Simulation summary

Q: What does BLYP give for Zn substituting for Ge in CaPtGeSi2 (space group I4mm) (1 in 9)?
A: The DOS near EF (about ±0.4 eV) is 0.294 states/eV per atom.

Q: What does TM give for a neutral Zn vacancy (next to 2 Zn) in AlZn3Sr3 (space group P-1) (simulation box of 28 atoms)?
A: The DOS near EF (about ±0.4 eV) is 0.723 states/eV per atom.

Task: estimate the HSE06 hybrid DFT result for Rh2Mg2Si (space group P4/mbm).
Answer: DOS near EF (about ±0.4 eV) 0.318 states/eV per atom

Task: estimate the HSE06 hybrid DFT result for Ga4NP2Sb (space group Pmm2).
Answer: DOS near EF (about ±0.4 eV) 0.068 states/eV per atom

Q: What does DFT (PBEsol) give for Ba3AsO (space group Pm-3m)?
A: The DOS near EF (about ±0.4 eV) is 0.478 states/eV per atom.

Task: estimate the HSEsol result for Sn4AgAuPd2 (space group P-3m1).
Answer: DOS near EF (about ±0.4 eV) 0.338 states/eV per atom

Q: What does DFT (PBEsol) give for a neutral Ga vacancy in Ga2V2Nb (space group C2/m) (simulation box of 30 atoms)?
A: The DOS near EF (about ±0.4 eV) is 0.777 states/eV per atom.

Q: What does DFT (PBEsol) give for Mo3Nb2Ta (space group Cmm2)?
A: The DOS near EF (about ±0.4 eV) is 0.708 states/eV per atom.